Computed values

formula, space group, case, functional, remark, result
fluorite-type RaF₂(110) slab, -, 4.5 Å film, HSEsol, -, IP 7.98 eV
Ca₂Ru₂O₇, "Imma, orthorhombic", "Fe_{Ru} (site 1 of 2), 1 in 8", DFT-PBEsol, doubtful, substitution energy E_sub -0.42 eV
MoCo6Al, P-6m2, "neutral Mo-on-Co antisite (site 2 of 2), 24-atom cell, from the pure elements", PET-OMat-S (machine-learned potential), -, energy of formation 0.80 eV
LiFeSn2O6, R3, -, DFT-r2SCAN, -, D_calc 5.945 g/cm3; average nearest-neighbor distance 1.983 angstrom; unit-cell parameter a 5.218 angstrom; lattice parameter c 14.08 angstrom; average distance from Sn to its 6 nearest neighbors 2.076 angstrom
Ti₂CN, "P3m1, trigonal", "neutral V_{N} (site 3 of 3), 48-atom cell, from the pure elements", DFT-PBEsol, -, energy of formation 2.88 eV
Ca₂Rh₂In₇Sn, "Pmm2, orthorhombic", middle pair, HSE12s, -, electronic density of states near the Fermi level (within about 0.4 eV) 0.213 states/eV per atom
VPdS₂, "P6̄m2, hexagonal", "neutral Va_{Pd}, 36-atom cell", rev-vdW-DF2, -, electronic density of states near the Fermi level (within about 0.4 eV) 0.663 states/eV per atom
Co₂Pt₂Ni₅(100) slab, "C2/m, monoclinic", 10.2 Å film, r²SCAN+rVV10, -, electronic density of states near the Fermi level (within about 0.2 eV) 0.975 states/eV per atom; spin polarization near the Fermi level -73.00 %; maximum local spin moment 2.201 Bohr magnetons
NbAu4, I4/mmm, "(001) surface, 10.2 Å film", OFR2, doubtful: it includes the strain energy of another functional's geometry, surface energy 0.97 J/m2
PtNi₃(100) slab, "I4/mmm, tetragonal", 3.6 Å film, SevenNet-l3i5 (machine-learned potential), -, surface energy 1.74 J/m2
Co₄Pd₃, "Immm, orthorhombic", -, MEAM (force field), doubtful: it relaxed to a cell whose proportions differ from the given one's by over 8%, incompressibility 224 GPa
Sn₄GeTe₅, "I4, tetragonal", -, DFT-HSE06, -, atomic volume 31.4 Å³/atom
CaZnIn, "P31m, trigonal", "Ga_{Zn}, 1 in 9", DFT-HSE06, doubtful: it includes the strain energy of another functional's geometry, substitution energy E_sub -0.32 eV
Sr₂CaIn₂As₄, "C2/m, monoclinic", -, DFT-HSE06, -, D_calc 4.644 g/cm3; average nearest-neighbor distance 2.757 angstrom; unit-cell parameter a 14.53 angstrom; unit-cell parameter b 4.311 angstrom; lattice parameter c 11.09 angstrom; angle between the a and c axes of the conventional cell 129.9 degrees
CaGe₂As₂, "R3̄m, rhombohedral", "nanosheet, 2 layers", DFT-r2SCAN, -, computed minimum direct band gap 0.377 eV
TlI₃(001) slab, "Pnma, orthorhombic", 4.8 Å film, DFT-HSE06, -, surface energy 0.03 J/m2